{"compound": "Rb2AuVF8", "space_group": "Immm", "method": "PBE+U", "ΔHf [eV per atom]": -2.52}
{"compound": "Al₃NP₂", "space_group": "C222, no. 21", "method": "GGA-PBEsol", "ΔHf [eV per atom]": -0.69}
{"compound": "ZrAg₅", "space_group": "F4̄3m, no. 216", "method": "GGA-PBE", "ΔHf [eV per atom]": 0.07}
{"compound": "Zr2MoHfSi4", "space_group": "Pm", "method": "SCAN", "ΔHf [eV per atom]": -0.68}
{"compound": "Pd₂Si", "space_group": "Fm3̄m, no. 225", "method": "DFT-LDA", "ΔHf [eV per atom]": -0.66, "experiment": "Pd2Si (P-62m): formation enthalpy = -240.2 kJ/mol"}
{"compound": "La₃Al₂GaO₉", "space_group": "P3̄m1, no. 164", "method": "GGA-PBE", "ΔHf [eV per atom]": -3.08}
{"compound": "Hg₄Zn₄S₅Se₃", "space_group": "Cm, no. 8", "method": "MACE-MPA-0 (machine-learned potential)", "ΔHf [eV per atom]": -0.45}
{"compound": "InB₂N₂As", "space_group": "Cm, no. 8", "method": "SCAN", "remark": "doubtful: it includes the strain energy of another functional's geometry", "ΔHf [eV per atom]": -0.13}
{"compound": "ZrCoAs", "space_group": "P4̄2m, no. 111", "method": "r²SCAN", "ΔHf [eV per atom]": -0.45}
{"compound": "SnGeO2", "space_group": "P4/nmm", "method": "DFT-LDA", "ΔHf [eV per atom]": -1.31}
{"compound": "MgLu2C2", "space_group": "P-3m1", "method": "PET-OMAD-S (machine-learned potential)", "ΔHf [eV per atom]": 0.05}
{"compound": "LuAl₃C₃", "space_group": "P6₃/mmc, no. 194", "method": "PET-MAD-S 1.6 (machine-learned potential)", "ΔHf [eV per atom]": -0.51}
{"compound": "ZrTi2N3", "space_group": "Cmcm", "method": "GGA-PBEsol", "ΔHf [eV per atom]": -1.89}
{"compound": "Be₄Se₃S₅", "space_group": "P1, no. 1", "method": "r²SCAN+D3(BJ)-ATM", "remark": "doubtful: it includes the strain energy of another functional's geometry", "ΔHf [eV per atom]": -0.51}
{"compound": "La₂YLuO₆", "space_group": "Pm, no. 6", "method": "GGA-PBE", "ΔHf [eV per atom]": -3.44}
{"compound": "B2NP", "space_group": "Cm", "method": "SevenNet-0+D3(BJ) (machine-learned potential)", "ΔHf [eV per atom]": -0.49}
{"compound": "hexagonal BN", "method": "rVV10", "ΔHf [eV per atom]": -1.34, "experiment": "formation enthalpy = -59.97 kcal/mol, or -1.3 eV/atom (hexagonal, 298 K, fluorine combustion calorimetry)"}
{"compound": "NiTi₂S₄", "space_group": "C2/m, no. 12", "method": "GGA-PBE", "ΔHf [eV per atom]": -1.15}
{"compound": "HfTiSi2", "space_group": "Cmmm", "method": "MACE-MPA-0 (machine-learned potential)", "ΔHf [eV per atom]": -0.48}
{"compound": "InGa₂N₃", "space_group": "P3m1, no. 156", "method": "DFT-LDA", "ΔHf [eV per atom]": -0.53}
{"compound": "YGa₃N₄", "space_group": "P6̄m2, no. 187", "method": "DFT-LDA", "remark": "doubtful: it includes the strain energy of another functional's geometry", "ΔHf [eV per atom]": -0.68}
{"compound": "ZnGeH6", "space_group": "Imma", "method": "GGA-PBEsol", "remark": "doubtful: it includes the strain energy of another functional's geometry", "ΔHf [eV per atom]": 0.23}
{"compound": "InAl₃O₆", "space_group": "R3, no. 146", "method": "DFT-LDA", "remark": "doubtful: it includes the strain energy of another functional's geometry", "ΔHf [eV per atom]": -2.94}
{"compound": "Zn₅Hg₂SeTe₆", "space_group": "Imm2, no. 44", "method": "optB88-vdW", "ΔHf [eV per atom]": -0.45}
{"compound": "PbCd₄S₄Se", "space_group": "I4̄m2, no. 119", "method": "PET-OMAD-S (machine-learned potential)", "ΔHf [eV per atom]": -0.54}
{"compound": "LiMgPt₄", "space_group": "P6̄, no. 174", "method": "MACE-MPA-0 (machine-learned potential)", "ΔHf [eV per atom]": -0.53}
{"compound": "SrMgHfTiO6", "space_group": "Pmmm", "method": "MACE-MPA-0 (machine-learned potential)", "ΔHf [eV per atom]": -3.04}
{"compound": "ZrHfO₄", "space_group": "P2/c, no. 13", "method": "GGA-PBEsol", "ΔHf [eV per atom]": -3.56}
{"compound": "Lu2FeAl3", "space_group": "R-3m", "method": "optB88-vdW", "remark": "doubtful: it includes the strain energy of another functional's geometry", "ΔHf [eV per atom]": -0.41}
{"compound": "Sc₃LaO₆", "space_group": "R3, no. 146", "method": "MACE-MPA-0 (machine-learned potential)", "ΔHf [eV per atom]": -3.63}
{"compound": "Co3Ni2Cu", "space_group": "P-3m1", "method": "rev-vdW-DF2", "ΔHf [eV per atom]": 0.01}
{"compound": "RuCu", "space_group": "P4/mmm, no. 123", "method": "GGA-PBE", "ΔHf [eV per atom]": 0.38}